Formula  Theory  Remark  log10 k_b (s⁻¹ per site, unit coverages) at 300 °C
splitting of SiH3SiHSiH3* into SiH3SiH* and SiH3* on the CoSi2(111) surface with silicon as the outermost layer  harmonic transition-state theory on optB88-vdW//rev-vdW-DF2  the same calculation in rev-vdW-DF2 missed its lab check on barriers; the saddle has no imaginary mode on a rigid slab  7.9